Simulation summary

At the PBE0-D3(BJ)//ωB97X-D3(BJ) level, the reaction IrCl3(g) + Si2H6(g) → Ir(SiH3)Cl2(g) + SiH3Cl(g) (remark: not checked against measurements; strong spin-orbit coupling is left out) shows a TS enthalpy relative to isolated reactants (triplet surface, T = 298 K) of -60.9 kJ mol⁻¹. At the PW6B95-D3(BJ)//ωB97X-D3(BJ) level, the formation of [RhH(acac)Cl] from [Rh(acac)] and HCl by gas-phase oxidative addition (acac: acetylacetonate) (remark: the same calculation in ωB97M-V missed its lab check on activation energies; a ground state's spin is unsure) shows a TS enthalpy relative to isolated reactants (triplet surface, T = 298 K) of -41.9 kJ mol⁻¹. According to ωB97M(2)//PBE0-D3(BJ), the gas-phase reaction AlCl2(OEt) → AlCl2(OH) + C2H4 (remark: not checked against measurements) has a ΔH‡ (298 K), one step of 259.5 kJ mol⁻¹. At the ωB97M(2)//ωB97M-V level, the gas-phase reaction Ge(OEt)2 → GeH(OEt) + MeCHO (remark: not checked against measurements; the saddle lies below the separated products) shows a ΔH‡ (298 K), one step of 150.5 kJ mol⁻¹. According to r2SCAN-D4//ωB97X-D3(BJ), the gas-phase silylation MoO2F2 + SiHCl3 → MoO2(SiCl3)F + HF (remark: not checked against measurements) has an enthalpy of activation at 298 K (singlet pathway, from separated reactants) of 169.0 kJ mol⁻¹. At the ωB97M-V//ωB97X-D3(BJ) level, SiH2I2 + CH3OH → SiHI2OCH3 + H2 (gas-phase protonolysis) (remark: this method missed its lab check on activation energies) shows an enthalpy of activation at 298 K (singlet pathway, from separated reactants) of 111.7 kJ mol⁻¹. At the PW6B95-D3(BJ)//ωB97X-D3(BJ) level, the gas-phase reaction SiCl3(CH2CH2CH3) + SiF(OH)(OSiH3)2 → SiCl2(CH2CH2CH3)(OSiF(OSiH3)2) + HCl (second reactant: a molecular model of a silanol beside a fluoride; surface modeled: silica) (remark: not checked against measurements; part of the path wasn't followed, so the barrier may be higher) shows an enthalpy of activation at 298 K (singlet pathway, from separated reactants) of 49.4 kJ mol⁻¹. At the ωB97M(2)//PBE0-D3(BJ) level, the gas-phase reaction TiCl3(O2CH) → TiHCl3 + CO2 (remark: not checked against measurements) shows a ΔH‡ (298 K), one step of 153.0 kJ mol⁻¹. At the CCSD(T)//ωB97X-D3(BJ) level, the reaction ZnCl2(g) + SiH4(g) → Zn(SiH3)Cl(g) + HCl(g) (remark: not checked against measurements; its basis overbinds saddles with such heavy atoms, so the barrier is probably too low) shows an enthalpy of activation at 298 K (singlet pathway, from separated reactants) of 156.9 kJ mol⁻¹. At the ωB97M-V//PBE0-D3(BJ) level, the gas-phase reaction Mn(MeCp)(CO)3 + NH3 → Mn(NH2)(CO)3 + MeCpH (remark: not checked against measurements; the saddle lies below the separated products; the barrier from the reactants' complex may be much higher) shows an enthalpy of activation at 298 K (one step, relative to separated reactants) of 235.2 kJ mol⁻¹, a single-step activation free energy from separated reactants at 298 K and 1 bar of 278 kJ mol⁻¹, a single-step activation free energy from separated reactants at 500 K and 1 bar of 308 kJ mol⁻¹ and a single-step activation free energy from separated reactants at 700 K and 1 bar of 339 kJ mol⁻¹. According to r2SCAN+rVV10//PBE0-D3(BJ), the gas-phase reaction AlH2(CH3) → AlH + CH4 (remark: the same calculation in ωB97M-V missed its lab check on main-group barriers) has an enthalpy of activation at 298 K for a single step of 286.1 kJ mol⁻¹. According to PBE0-D3(BJ), the gas-phase reaction Cu(iPr-amd) → Cu(CH3) + CH3CH(CH3)NC(CH3)NCHCH3 (iPr-amd: N,N'-diisopropylacetamidinate) (remark: the same calculation in ωB97M-V missed its lab check on main-group barriers; the saddle lies below the separated products) has an enthalpy of activation at 298 K for a single step of 90.2 kJ mol⁻¹ and a ΔS‡ at 298 K and 1 bar for one step of -20 J/(mol K). At the r2SCAN-D4//ωB97M-V level, the gas-phase reaction Sn(iPr-amd)2 + H2O → Sn(OH)(iPr-amd) + HiPr-amd (iPr-amd: N,N'-diisopropylacetamidinato) (remark: not checked against measurements; the saddle lies below the separated products; the reactants first form a complex; the barrier from the reactants' complex may be much higher) shows an enthalpy of activation at 298 K (one step, relative to separated reactants) of -16.9 kJ mol⁻¹. At the PW6B95-D3(BJ)//ωB97X-D3(BJ) level, the gas-phase protolysis Ga(CH3)3 + HI → Ga(CH3)2I + CH4 (remark: the same calculation in ωB97M-V missed its lab check on activation energies) shows an enthalpy of activation at 298 K (singlet pathway, from separated reactants) of 11.9 kJ mol⁻¹. At the ωB97M-V//ωB97X-D3(BJ) level, the gas-phase abstraction Ni(EtCp)2 + H → Ni(cyclo[C(CH2CH2)CHCHCHCH])(EtCp) + H2 (remark: this method missed its lab check on activation energies; spin-contaminated; part of the path wasn't followed, so the barrier may be higher) shows a 298 K activation enthalpy for the doublet channel measured from the separated-reactant asymptote of 39.6 kJ mol⁻¹. At the ωB97M-V//PBE0-D3(BJ) level, the gas-phase reaction Hf(nBu)Cl3 → HfHCl3 + C4H8 (C4H8: 1-butene) (remark: not checked against measurements; the saddle lies below the separated products) shows a ΔH‡ (298 K), one step of 110.6 kJ mol⁻¹, a Δ‡G (one step, 298 K, 1 bar) of 116 kJ mol⁻¹, a Δ‡G (one step, 500 K, 1 bar) of 118 kJ mol⁻¹ and a Δ‡G (one step, 700 K, 1 bar) of 120 kJ mol⁻¹. At the PW6B95-D3(BJ)//ωB97X-D3(BJ) level, the gas-phase silylation B(CH3)3 + SiH4 → CH3B(CH3)SiH3 + CH4 (remark: not checked against measurements) shows an enthalpy of activation at 298 K (singlet pathway, from separated reactants) of 119.8 kJ mol⁻¹. According to ωB97M-V//ωB97X-D3(BJ), the gas-phase reaction HfCl4 + cyclo[OSiH2OSiH2OSiH2OSiH2] → Hf(OSiH2OSiH2OSiH2OSiH2Cl)Cl3 (second reactant: a molecular model of a siloxane ring of four Si; surface modeled: silica) (remark: not checked against measurements; another of the model's groups binds in the highest saddle, which may lie too low) has an enthalpy of activation at 298 K (singlet pathway, from separated reactants) of 19.1 kJ mol⁻¹. According to PBE0-D3(BJ)//ωB97X-D3(BJ), the gas-phase oxidative addition WCp2 + SiH2Cl2 → WH(SiHCl2)Cp2 (remark: the same calculation in ωB97M-V missed its lab check on activation energies; spin-contaminated; strong spin-orbit coupling is left out) has an enthalpy of activation at 298 K (singlet pathway, from separated reactants) of 8.0 kJ mol⁻¹. At the r2SCAN-D4//ωB97X-D3(BJ) level, the gas-phase oxidative addition Ir(MeCp) + H2O → IrH(MeCp)(OH) (remark: the same calculation in ωB97M-V missed its lab check on activation energies; strong spin-orbit coupling is left out) shows an enthalpy of activation at 298 K (singlet pathway, from separated reactants) of -74.7 kJ mol⁻¹. According to PBE0-D3(BJ)//ωB97M-V, the gas-phase reaction BH2(OMe) → BH3 + HCHO (remark: not checked against measurements; the saddle lies below the separated products) has a ΔH‡ (298 K), one step of 236.1 kJ mol⁻¹. At the PBE0-D3(BJ) level, the gas-phase reaction BH2(NHtBu) → BH2(NH2) + Me2C=CH2 (remark: not checked against measurements) shows a ΔH‡ (298 K), one step of 323.8 kJ mol⁻¹ and a Δ‡S (one step, 298 K, 1 bar) of 25 J/(mol K). According to PBE0-D3(BJ), the gas-phase reaction Co(MeCp)2 + NH3 → Co(MeCp)(NH2) + MeCpH (remark: not checked against measurements; a ground state's spin is unsure; the products need a change of spin; the barrier from the reactants' complex may be much higher) has an enthalpy of activation at 298 K (one step, relative to separated reactants) of 120.3 kJ mol⁻¹ and an activation entropy at 298 K and 1 bar for a single step, relative to separated reactants of -149 J/(mol K). At the PW6B95-D3(BJ)//ωB97X-D3(BJ) level, the gas-phase reaction Si(CH3)3(NHSi(CH3)3) + HOSiH2OSiH2OH → Si(CH3)3(OSiH2OSiH2OH) + Si(CH3)3(NH2) (second reactant: a molecular model of a pair of neighbouring silanols; surface modeled: silica) (remark: not checked against measurements; a proton relay through the neighboring OH wasn't searched, and can be far lower) shows an enthalpy of activation at 298 K (singlet pathway, from separated reactants) of 49.7 kJ mol⁻¹.